Calculated properties

Compound, Space group, Method, Remark, Result
Hg0.0625Mg0.9375S/Cd0.3125Mg0.6875S on GaAs(001), -, HSE06 + spin-orbit coupling, -, electron barrier from the first layer into the second -0.119 eV; hole barrier from the first layer into the second -0.164 eV; theoretical first layer's gap 3.81 eV; theoretical second layer's gap 3.53 eV
AgIn(SeO4)2, C2/m, r²SCAN, -, formation energy -0.88 eV per atom
tetragonal Ba3SiO5(110)/rhombohedral ZnSnF6(01-12) interface, -, r²SCAN+rVV10 with HSE06 band edges, -, valence offset (film less substrate) 3.55 eV; conduction offset (film less substrate) 2.16 eV
orthorhombic Cu3Sn(001)/cubic TaN(100) stack, -, r²SCAN+rVV10, -, work of separation 1.36 J/m²; shortest distance across 2.27 Å; contact potential 1.52 eV
rhombohedral NaInSe2(10-14)/cubic Ge(100) stack, -, r²SCAN+rVV10, -, work of separation 0.776 J/m²; shortest distance across 2.59 Å; interface dipole -0.880 eV
Pb3Cr on amorphous Al2O3, -, r²SCAN, a learned potential made the glass; this method failed a lab check: effective work function on HfO₂, effective work function 4.12 eV
bilayer of MnSb2F12, -, r²SCAN+rVV10, -, work of separation 0.281 J/m²; shear stiffness 27.8 GPa/nm; gap between the layers' outermost nuclei 0.767 Å
CsCl-type PrHg(110)/cubic Cu3NbSe4(110) stack, -, r²SCAN+rVV10, this method failed a lab check: work of separation, work of separation 1.31 J/m²
P213 OsSi(110) on Fd-3m Ge(110), -, r²SCAN+rVV10, -, work of separation 2.62 J/m²; shortest distance across 2.30 Å; interface dipole 0.704 eV
I4/mmm In(001) on I4/mmm Gd2BiO2(103), -, r²SCAN+rVV10, -, work of separation 0.833 J/m²; shortest distance across 2.31 Å; contact potential 0.261 eV
ReSi/Si(111), -, r²SCAN with HSE06 band edges, -, electron barrier 0.395 eV; hole barrier 0.724 eV
cubic Sc3InN(110)/trigonal Si3N4(10-10) stack, -, r²SCAN+rVV10, this method failed a lab check: work of separation, work of separation 3.22 J/m²
"cubic LaPt2(100)/orthorhombic CaZrO3(010) stack, lattice match 2", -, r²SCAN+rVV10, -, shortest distance across 2.41 Å; interface dipole 0.546 eV
orthorhombic SiS2(010)/orthorhombic BaZnF4(010) interface, -, r²SCAN+rVV10 with HSE06 band edges, -, valence offset (film less substrate) 2.06 eV; conduction offset (film less substrate) -1.23 eV
CrAu4, I4/m, r²SCAN, -, shear modulus 38 GPa; Young's modulus 104 GPa
hcp Tl, -, r²SCAN, -, energy given off on taking up solid Al 0.00 eV per Al atom; mass that the first step takes up as Al 0.0 %
P63/mmc Ti3Al(0001) on Pm-3m MgPd(111), -, r²SCAN+rVV10, -, work of separation 3.38 J/m²; shortest distance across 2.42 Å; contact potential -0.178 eV
"tetragonal BiOF(001)/cubic Si(110) interface, lattice match 2", -, r²SCAN+rVV10 with HSE06 band edges, -, valence offset (film less substrate) -3.40 eV; conduction offset (film less substrate) -0.315 eV
cubic TiN(100)/orthorhombic YCuS2(100) stack, -, r²SCAN+rVV10, this method failed a lab check: work of separation, work of separation 0.685 J/m²
hexagonal BaAgP(0001)/cubic GaAs(111)B interface, -, r²SCAN+rVV10 with HSE06 band edges, -, valence offset (film less substrate) 0.401 eV; conduction offset (film less substrate) -0.169 eV
"hexagonal Zr(0001)/rhombohedral NaLuS2(0001) interface, lattice match 3", -, r²SCAN+rVV10 with HSE06 band edges, this method failed a lab check: a barrier's change between two metals on one substrate, electron barrier 2.00 eV; hole barrier 1.25 eV
tetragonal Hf2Si(001)/monoclinic Ni5Ge3(100) stack, -, r²SCAN+rVV10, -, work of separation 4.85 J/m²; shortest distance across 2.48 Å; contact potential -0.436 eV
W3Hf on top of a-ZrO2, -, r²SCAN, a learned potential made the glass, work function of the parted electrode 3.89 eV; unrelaxed work of separation 3.69 J/m²
fcc Pt(111)/monoclinic InTaO4(110) interface, -, r²SCAN+rVV10 with HSE06 band edges, this method failed a lab check: a barrier's change between two metals on one substrate, electron barrier 2.45 eV; hole barrier 2.91 eV